We ran HSE06 hybrid DFT on the (010) surface plane of Fe5PtPdNi3 (Amm2, No. 38) (7.2 Å thick film) (remark: doubtful: it includes the strain energy of another functional's geometry) and found that its surface energy is 1.99 J/m². When the (001) surface of CdO (Fm-3m) (11.8 Å film) is calculated with SOGGA, the surface energy is 0.70 J/m². Experiment gives CdO (Fm-3m) a mean surface energy of 0.5 J/m² (rough surface enthalpy from heat of dissolution of powder, heat of solution calorimetry). We ran r2SCAN meta-GGA on the (101) surface plane of CaZn4Al2 (I4/mmm, No. 139) (4.1 Å thick film) and found that its surface energy is 0.98 J/m². We ran MS-B86bl on the (001) surface plane of CsAgBr2 (P4/nmm, No. 129) (10.1 Å thick film) and found that its surface energy is 0.03 J/m². When the (110) surface plane of MnFe2Ni2 (P4/mmm, No. 123) (3.5 Å thick film) is calculated with HSE06 hybrid DFT (remark: doubtful: it includes the strain energy of another functional's geometry), the surface energy is 1.70 J/m². When the (100) surface plane of BaCaGe (Pnma, No. 62) (8.5 Å thick film) is calculated with SOGGA (remark: doubtful: it includes the strain energy of another functional's geometry), the surface energy is 0.89 J/m². When the (10-10) surface plane of Rh3Cu (R-3m, No. 166) (7.7 Å thick film) is calculated with PET-OMAD-S (machine-learned potential), the surface energy is 2.35 J/m². When the (101) surface of NaPoSe2 (I41/amd) (10.7 Å film) is calculated with DFT-LDA (remark: doubtful: it includes the strain energy of another functional's geometry), the surface energy is 0.35 J/m².